| Formula | Symmetry | Case | Functional | Remark | Result |
|---|---|---|---|---|---|
| body-centered cubic palladium | - | - | BEEF-vdW | - | N(E) within ~0.2 eV of EF 1.409 states/eV per atom; average vF 4.276 10⁵ m/s |
| Cd2N | Pbcn | - | DFT (r2SCAN) | - | N(E) within ~0.4 eV of EF 0.341 states/eV per atom |
| Sc4BaO7 | Pmmn | - | DFT (r2SCAN) | - | E_f -3.6 eV atom⁻¹ |
| Rh5Co | P2/m | spins up-up-down | MS-B86bl | - | largest atomic spin magnetic moment 1.943 μB; E − E(parallel-spin start) -11.01 meV per Co atom |
| SnCd4Se4Te | R3m | - | DFT (r2SCAN) | - | mean atomic volume 25 Å3/atom |
| InTlLaAsSe4 | P2/m | - | DFT (r2SCAN) | - | N(E) within ~0.2 eV of EF 0.044 states/eV per atom |
| AgSeO3 | P2_1/m | lattice fixed to that of AgTeO3 | B1WC | - | computed band gap Eg 1.5 eV |
| SnCuHf | P-62m | - | DFT (r2SCAN) | - | ΔE (vs. P63mc phase) 56.90 meV/atom |
| C8H10N2O6 | P1 | at 3 gigapascals | HSE06+D3 | - | computed min. direct gap 3.764 eV |
| CuAlPt2W2 | P2_1/m | -3% (001) biaxial strain | DFT (r2SCAN) | - | lattice parameter along the a axis 5.299 Å; lattice parameter b 2.664 Å; unit-cell edge length c 12.14 Å; density 16.44 g/cc; average nearest-neighbor distance ⟨dNN⟩ 2.620 Å; shortest W–neighbor distance in the first coordination shell 2.649 Å |
| ordered In0.75Ga0.25P | Amm2 | - | DFT (LDA) | - | electron effective mass m* 0.04 m_e |
| ZnCd2Mg3S6 | P-4m2 | - | DFT (r2SCAN) | - | electron effective mass m* 0.24 m_e |
| 2H-CuScO2 | P6_3/mmc | +3.6% shear, axes [1-100] and [11-20] | CHGNet 0.3.0+D3(BJ) (machine-learned potential) | - | ΔE vs. the undeformed cell 2.206 meV/atom; τ 1.546 GPa |
| SnCdK2Br6 | R3 | - | DFT (r2SCAN) | - | compression modulus 24 GPa |
| Mn3Al7 | P3m1 | - | PET-OMat-S (machine-learned potential) | without LO-TO splitting | top zone-centre optical mode 341 cm⁻¹ |
| CaF2 (calcium fluoride) | Fm-3m | biaxially strained by +3% in the (110) plane, cell otherwise fixed | DFT-PBEsol | - | orientationally averaged effective hole mass (harmonic average) 2.004 m_e; ΔE vs. the undeformed cell 13.63 meV/atom; mean in-plane normal stress in the tension-positive convention 5.094 GPa |